Calculated properties

We ran r²SCAN+rVV10 on SnAg2BaTe4 (I222) and found that its interband ε2 (3 eV) is 7.4 and its interband ε2 (5 eV) is 10.
We ran DFT-r2SCAN on NiCuSb2 (P-3m1) and found that its colour CIELAB (L*) is 85, its colour CIELAB (a*) is 2, its colour CIELAB (b*) is 8 and its colour CIELAB (C*) is 8.
We ran DFT-r2SCAN on Ga2AuCuSe4 (I-42m) and found that its reflectance (450 nm) is 28 %, its reflectance (550 nm) is 26 %, its reflectance (633 nm) is 28 % and its reflectance (650 nm) is 28 %.
We ran r²SCAN+rVV10 on PaPb2Li3Se6 (C2/m) and found that its energy above hull is 11 meV/atom, its cohesive energy is 4.06 eV/atom, its density is 6.41 g/cm³ and its formation energy with spin-orbit coupling is -1.185 eV/atom.
We ran r²SCAN+rVV10 on Eu2Rb2SbAs (P4mm) and found that its net moment is 2.3 μB per atom.
When LaEuGe2O7 (C2) is calculated with DFT-r2SCAN, the electron density of states mass is 9.2 m_e, the effective density of conduction states at 300 K is 7e+20 per cm³, the distance to the next conduction band of its spin is 3.66 eV, the distance to the conduction bottom of the other spin is 3.39 eV, the hole mass is 15 m_e and the hole density of states mass is 11 m_e.
We ran DFT-HSE06 on CuCaSb (P63/mmc) and found that its calculated least direct gap is 1.19 eV, its calculated band gap with spin-orbit coupling is 0.10 eV and its calculated least direct gap with spin-orbit coupling is 1.00 eV.
We ran DFT-r2SCAN on In4Ni4Y3 (Immm) and found that its electrons per atom (filled shells, Y 4d) is 2.1, its band centre from the Fermi level (filled shells, Y 4d) is -2.17 eV, its electrons per atom (filled shells, Ni 3d) is 8.9, its band centre from the Fermi level (filled shells, Ni 3d) is -1.65 eV, its electrons per atom (filled shells, In 5s) is 1.1 and its band centre from the Fermi level (filled shells, In 5s) is -6.03 eV.
We ran r²SCAN+rVV10 on S (C2) and found that its gap slope with pressure is -145 meV/GPa, its calculated gap slope with log volume is 1.65 eV, its calculated least direct gap slope with log volume is 1.22 eV and its hydrostatic bulk modulus is 11.4 GPa. Experimentally, S (Fddd) has a bulk modulus of 7.8 GPa (298 K). Experimentally, S (orthorhombic, Fddd) has a pressure slope of the gap of -74 meV/GPa (298 K, indirect gap, up to 25 GPa, optical absorption).
We ran DFT-r2SCAN on ScY2 (R3m) and found that its reflectance (450 nm) is 54 %, its reflectance (550 nm) is 56 %, its reflectance (633 nm) is 55 % and its reflectance (650 nm) is 56 %.
When MgCaTl2Br6 (R-3) is calculated with r²SCAN with spin–orbit coupling, the valence spin splitting is 0.00 meV, the valence spin splitting coefficient α is 0.00 eV Å, the conduction spin splitting is 0.00 meV and the conduction spin splitting coefficient α is 0.00 eV Å.
When Zn2Sr2Ge (C2/m) is calculated with DFT-r2SCAN, the energy of formation is -0.4 eV per atom.